Computed values

| Formula | Space group | Method | Result |
|---|---|---|---|
| Cu2CdSnSe3S | Cm | Boltzmann equation in r2SCAN | off-diagonal share of κ_lat at 300 K with the r2SCAN meta-GGA 1.99 %; mean phonon Γ/ω (r2SCAN, 300 K) 4.0 % |
| Pd2InSe3 | P-3m1 | Boltzmann equation in r2SCAN | off-diagonal share of κ_lat at 300 K with the r2SCAN meta-GGA 11.8 %; mean phonon Γ/ω (r2SCAN, 300 K) 2.6 % |
| wolframite-type MgWO4 | P2/c | Boltzmann equation in r2SCAN | off-diagonal share of κ_lat at 300 K with the r2SCAN meta-GGA 4.54 %; max-to-min anisotropy ratio of the phonon thermal conductivity at 300 K from r²SCAN BTE calculations 1.94; κ_lat along the lowest-conductivity axis (T = 300 K, BTE, r²SCAN) 5.29 W/m-K; mean phonon Γ/ω (r2SCAN, 300 K) 1.6 %; average lattice thermal conductivity at 300 K from the Boltzmann transport equation with r2SCAN 7.46 W/m-K |
| NiTeO4 | P21/c | Boltzmann equation in r2SCAN | off-diagonal share of κ_lat at 300 K with the r2SCAN meta-GGA 1.16 %; mean phonon Γ/ω (r2SCAN, 300 K) 0.9 % |
| Ba4OF6 | P42/nmc | Boltzmann equation in r2SCAN | off-diagonal share of κ_lat at 300 K with the r2SCAN meta-GGA 7.50 %; max-to-min anisotropy ratio of the phonon thermal conductivity at 300 K from r²SCAN BTE calculations 1.16; κ_lat along the lowest-conductivity axis (T = 300 K, BTE, r²SCAN) 3.71 W/m-K; mean phonon Γ/ω (r2SCAN, 300 K) 3.2 %; average lattice thermal conductivity at 300 K from the Boltzmann transport equation with r2SCAN 4.11 W/m-K |
| MnTaO4 | P-1 | Boltzmann equation in r2SCAN | off-diagonal share of κ_lat at 300 K with the r2SCAN meta-GGA 4.47 %; mean phonon Γ/ω (r2SCAN, 300 K) 1.6 % |
| Cu2GeTe2Se | Cmc21 | Boltzmann equation in r2SCAN | off-diagonal share of κ_lat at 300 K with the r2SCAN meta-GGA 2.32 %; mean phonon Γ/ω (r2SCAN, 300 K) 1.6 % |
| CuCdAlTe3 | Cm | Boltzmann equation in r2SCAN | off-diagonal share of κ_lat at 300 K with the r2SCAN meta-GGA 0.98 %; max-to-min anisotropy ratio of the phonon thermal conductivity at 300 K from r²SCAN BTE calculations 1.28; κ_lat along the lowest-conductivity axis (T = 300 K, BTE, r²SCAN) 4.89 W/m-K; mean phonon Γ/ω (r2SCAN, 300 K) 1.5 %; average lattice thermal conductivity at 300 K from the Boltzmann transport equation with r2SCAN 5.42 W/m-K |
| Mg3IrO6 | R-3 | Boltzmann equation in r2SCAN | off-diagonal share of κ_lat at 300 K with the r2SCAN meta-GGA 11.26 %; mean phonon Γ/ω (r2SCAN, 300 K) 2.5 % |
| chalcopyrite silver aluminum telluride | - | Boltzmann equation in r2SCAN | off-diagonal share of κ_lat at 300 K with the r2SCAN meta-GGA 4.93 %; max-to-min anisotropy ratio of the phonon thermal conductivity at 300 K from r²SCAN BTE calculations 1.04; κ_lat along the lowest-conductivity axis (T = 300 K, BTE, r²SCAN) 1.58 W/m-K; mean phonon Γ/ω (r2SCAN, 300 K) 2.6 %; average lattice thermal conductivity at 300 K from the Boltzmann transport equation with r2SCAN 1.63 W/m-K |
| Ag2InGaS4 | I-4 | Boltzmann equation in r2SCAN | off-diagonal share of κ_lat at 300 K with the r2SCAN meta-GGA 12.62 %; max-to-min anisotropy ratio of the phonon thermal conductivity at 300 K from r²SCAN BTE calculations 1.13; κ_lat along the lowest-conductivity axis (T = 300 K, BTE, r²SCAN) 0.76 W/m-K; mean phonon Γ/ω (r2SCAN, 300 K) 3.6 %; average lattice thermal conductivity at 300 K from the Boltzmann transport equation with r2SCAN 0.83 W/m-K |
| Ba4Bi2O | I4mm | Boltzmann equation in r2SCAN | off-diagonal share of κ_lat at 300 K with the r2SCAN meta-GGA 8.52 %; max-to-min anisotropy ratio of the phonon thermal conductivity at 300 K from r²SCAN BTE calculations 2.08; κ_lat along the lowest-conductivity axis (T = 300 K, BTE, r²SCAN) 0.71 W/m-K; mean phonon Γ/ω (r2SCAN, 300 K) 3.7 %; average lattice thermal conductivity at 300 K from the Boltzmann transport equation with r2SCAN 1.22 W/m-K |
| HgBeTe2 | I-42d | Boltzmann equation in r2SCAN | off-diagonal share of κ_lat at 300 K with the r2SCAN meta-GGA 5.26 %; max-to-min anisotropy ratio of the phonon thermal conductivity at 300 K from r²SCAN BTE calculations 1.10; κ_lat along the lowest-conductivity axis (T = 300 K, BTE, r²SCAN) 1.56 W/m-K; mean phonon Γ/ω (r2SCAN, 300 K) 2.5 %; average lattice thermal conductivity at 300 K from the Boltzmann transport equation with r2SCAN 1.66 W/m-K |
| orthorhombic magnesium germanium nitride | Pna21 | Boltzmann equation in r2SCAN | off-diagonal share of κ_lat at 300 K with the r2SCAN meta-GGA 0.40 %; max-to-min anisotropy ratio of the phonon thermal conductivity at 300 K from r²SCAN BTE calculations 1.08; κ_lat along the lowest-conductivity axis (T = 300 K, BTE, r²SCAN) 62.58 W/m-K; mean phonon Γ/ω (r2SCAN, 300 K) 0.4 %; average lattice thermal conductivity at 300 K from the Boltzmann transport equation with r2SCAN 65.40 W/m-K |
| beta-gallium oxyhydroxide | Pmn21 | Boltzmann equation in r2SCAN | off-diagonal share of κ_lat at 300 K with the r2SCAN meta-GGA 1.79 %; max-to-min anisotropy ratio of the phonon thermal conductivity at 300 K from r²SCAN BTE calculations 1.74; κ_lat along the lowest-conductivity axis (T = 300 K, BTE, r²SCAN) 9.84 W/m-K; mean phonon Γ/ω (r2SCAN, 300 K) 1.7 %; average lattice thermal conductivity at 300 K from the Boltzmann transport equation with r2SCAN 12.47 W/m-K |
| Cu2MgSiSeS3 | Cm | Boltzmann equation in r2SCAN | off-diagonal share of κ_lat at 300 K with the r2SCAN meta-GGA 2.54 %; max-to-min anisotropy ratio of the phonon thermal conductivity at 300 K from r²SCAN BTE calculations 1.18; κ_lat along the lowest-conductivity axis (T = 300 K, BTE, r²SCAN) 4.77 W/m-K; mean phonon Γ/ω (r2SCAN, 300 K) 2.7 %; average lattice thermal conductivity at 300 K from the Boltzmann transport equation with r2SCAN 5.34 W/m-K |
| AgCdGaTe3 | Cm | Boltzmann equation in r2SCAN | off-diagonal share of κ_lat at 300 K with the r2SCAN meta-GGA 3.49 %; max-to-min anisotropy ratio of the phonon thermal conductivity at 300 K from r²SCAN BTE calculations 1.30; κ_lat along the lowest-conductivity axis (T = 300 K, BTE, r²SCAN) 1.68 W/m-K; mean phonon Γ/ω (r2SCAN, 300 K) 3.3 %; average lattice thermal conductivity at 300 K from the Boltzmann transport equation with r2SCAN 1.89 W/m-K |
| Ho3GaO6 | Cmc21 | Boltzmann equation in r2SCAN | off-diagonal share of κ_lat at 300 K with the r2SCAN meta-GGA 5.82 %; max-to-min anisotropy ratio of the phonon thermal conductivity at 300 K from r²SCAN BTE calculations 1.56; κ_lat along the lowest-conductivity axis (T = 300 K, BTE, r²SCAN) 4.81 W/m-K; mean phonon Γ/ω (r2SCAN, 300 K) 1.8 %; average lattice thermal conductivity at 300 K from the Boltzmann transport equation with r2SCAN 5.96 W/m-K |
| stannite-type CuZn2InSe4 | - | Boltzmann equation in r2SCAN | off-diagonal share of κ_lat at 300 K with the r2SCAN meta-GGA 1.75 %; max-to-min anisotropy ratio of the phonon thermal conductivity at 300 K from r²SCAN BTE calculations 1.00; κ_lat along the lowest-conductivity axis (T = 300 K, BTE, r²SCAN) 8.23 W/m-K; mean phonon Γ/ω (r2SCAN, 300 K) 1.8 %; average lattice thermal conductivity at 300 K from the Boltzmann transport equation with r2SCAN 8.24 W/m-K |
| RuAs4 | P21/c | Boltzmann equation in r2SCAN | off-diagonal share of κ_lat at 300 K with the r2SCAN meta-GGA 2.14 %; max-to-min anisotropy ratio of the phonon thermal conductivity at 300 K from r²SCAN BTE calculations 1.23; κ_lat along the lowest-conductivity axis (T = 300 K, BTE, r²SCAN) 11.00 W/m-K; mean phonon Γ/ω (r2SCAN, 300 K) 0.3 %; average lattice thermal conductivity at 300 K from the Boltzmann transport equation with r2SCAN 12.47 W/m-K |
| Sr3CaO4 | Cmmm | Boltzmann equation in r2SCAN | off-diagonal share of κ_lat at 300 K with the r2SCAN meta-GGA 4.52 %; max-to-min anisotropy ratio of the phonon thermal conductivity at 300 K from r²SCAN BTE calculations 1.17; κ_lat along the lowest-conductivity axis (T = 300 K, BTE, r²SCAN) 6.28 W/m-K; mean phonon Γ/ω (r2SCAN, 300 K) 3.1 %; average lattice thermal conductivity at 300 K from the Boltzmann transport equation with r2SCAN 6.91 W/m-K |
| KZnSb | P63/mmc | Boltzmann equation in r2SCAN | off-diagonal share of κ_lat at 300 K with the r2SCAN meta-GGA 1.91 %; max-to-min anisotropy ratio of the phonon thermal conductivity at 300 K from r²SCAN BTE calculations 4.16; κ_lat along the lowest-conductivity axis (T = 300 K, BTE, r²SCAN) 0.93 W/m-K; mean phonon Γ/ω (r2SCAN, 300 K) 2.4 %; average lattice thermal conductivity at 300 K from the Boltzmann transport equation with r2SCAN 2.89 W/m-K |
| Sc3AgO | I4/mcm | Boltzmann equation in r2SCAN | off-diagonal share of κ_lat at 300 K with the r2SCAN meta-GGA 6.34 %; mean phonon Γ/ω (r2SCAN, 300 K) 2.3 % |
| BaRh2Si9 | C2/c | Boltzmann equation in r2SCAN | off-diagonal share of κ_lat at 300 K with the r2SCAN meta-GGA 3.42 %; max-to-min anisotropy ratio of the phonon thermal conductivity at 300 K from r²SCAN BTE calculations 1.93; κ_lat along the lowest-conductivity axis (T = 300 K, BTE, r²SCAN) 3.73 W/m-K; mean phonon Γ/ω (r2SCAN, 300 K) 0.8 %; average lattice thermal conductivity at 300 K from the Boltzmann transport equation with r2SCAN 5.76 W/m-K |
| Ag3Ga3SiSe8 | P-4 | Boltzmann equation in r2SCAN | off-diagonal share of κ_lat at 300 K with the r2SCAN meta-GGA 16.06 %; max-to-min anisotropy ratio of the phonon thermal conductivity at 300 K from r²SCAN BTE calculations 1.20; κ_lat along the lowest-conductivity axis (T = 300 K, BTE, r²SCAN) 0.72 W/m-K; mean phonon Γ/ω (r2SCAN, 300 K) 4.1 %; average lattice thermal conductivity at 300 K from the Boltzmann transport equation with r2SCAN 0.82 W/m-K |
| Cu2ZnSiTe3S | Cm | Boltzmann equation in r2SCAN | off-diagonal share of κ_lat at 300 K with the r2SCAN meta-GGA 1.17 %; max-to-min anisotropy ratio of the phonon thermal conductivity at 300 K from r²SCAN BTE calculations 1.17; κ_lat along the lowest-conductivity axis (T = 300 K, BTE, r²SCAN) 5.55 W/m-K; mean phonon Γ/ω (r2SCAN, 300 K) 1.7 %; average lattice thermal conductivity at 300 K from the Boltzmann transport equation with r2SCAN 6.05 W/m-K |
| huntite (CaMg3(CO3)4) | - | Boltzmann equation in r2SCAN | off-diagonal share of κ_lat at 300 K with the r2SCAN meta-GGA 21.11 %; max-to-min anisotropy ratio of the phonon thermal conductivity at 300 K from r²SCAN BTE calculations 1.14; κ_lat along the lowest-conductivity axis (T = 300 K, BTE, r²SCAN) 2.90 W/m-K; mean phonon Γ/ω (r2SCAN, 300 K) 2.4 %; average lattice thermal conductivity at 300 K from the Boltzmann transport equation with r2SCAN 3.03 W/m-K |
| Cu4TeS3 | Pmn21 | Boltzmann equation in r2SCAN | off-diagonal share of κ_lat at 300 K with the r2SCAN meta-GGA 3.30 %; mean phonon Γ/ω (r2SCAN, 300 K) 1.9 % |
| Na8SnO6 | P63cm | Boltzmann equation in r2SCAN | off-diagonal share of κ_lat at 300 K with the r2SCAN meta-GGA 16.4 %; max-to-min anisotropy ratio of the phonon thermal conductivity at 300 K from r²SCAN BTE calculations 1.02; κ_lat along the lowest-conductivity axis (T = 300 K, BTE, r²SCAN) 3.11 W/m-K; mean phonon Γ/ω (r2SCAN, 300 K) 3.8 %; average lattice thermal conductivity at 300 K from the Boltzmann transport equation with r2SCAN 3.15 W/m-K |
| CdSO4 | Cmcm | Boltzmann equation in r2SCAN | off-diagonal share of κ_lat at 300 K with the r2SCAN meta-GGA 16.67 %; max-to-min anisotropy ratio of the phonon thermal conductivity at 300 K from r²SCAN BTE calculations 2.07; κ_lat along the lowest-conductivity axis (T = 300 K, BTE, r²SCAN) 1.32 W/m-K; mean phonon Γ/ω (r2SCAN, 300 K) 5.5 %; average lattice thermal conductivity at 300 K from the Boltzmann transport equation with r2SCAN 1.95 W/m-K |
| Pr2C2Te | C2/c | Boltzmann equation in r2SCAN | off-diagonal share of κ_lat at 300 K with the r2SCAN meta-GGA 4.94 %; mean phonon Γ/ω (r2SCAN, 300 K) 3.0 % |
| GaGeO3 | P-31m | Boltzmann equation in r2SCAN | off-diagonal share of κ_lat at 300 K with the r2SCAN meta-GGA 1.18 %; max-to-min anisotropy ratio of the phonon thermal conductivity at 300 K from r²SCAN BTE calculations 2.01; κ_lat along the lowest-conductivity axis (T = 300 K, BTE, r²SCAN) 21.65 W/m-K; mean phonon Γ/ω (r2SCAN, 300 K) 0.9 %; average lattice thermal conductivity at 300 K from the Boltzmann transport equation with r2SCAN 36.20 W/m-K |